[DFT-PBEsol] molybdenum (Mo) (space group Im-3m), foreign Pt atom on the (110) crystal face, Pt terrace adatom, non-reconstructed (5 4 -1) slab, steps ∥ [1-11], 11.5 Å terraces, 8.1 Å of step per adatom: height relative to the unrelaxed terrace = 1.79 angstrom, closest Pt-Mo contact = 2.50 angstrom
[DFT-PBEsol] cobalt (Co) (space group Fm-3m), atomic O_ads on the (111) face, fcc-hollow adsorption of O midway between close-packed steps (type B, triangular microfacet), 3-fold coordinated by terrace Co, O–O spacing 7.3 Å in the step direction, unreconstructed vicinal (332) with 11.3 Å terraces: height relative to the unrelaxed terrace = 1.18 angstrom, closest O-Co contact = 1.83 angstrom
[DFT-PBEsol] aluminum (Al) (space group Fm-3m), atomic F_ads on the (111) face, F adsorbed mid-terrace on unreconstructed vicinal (332), coordinated to 2 terrace Al, close-packed B-type steps (triangular microfacet), terrace width 13.1 Å, one F per 8.5 Å of step: height relative to the unrelaxed terrace = 1.43 angstrom, closest F-Al contact = 1.93 angstrom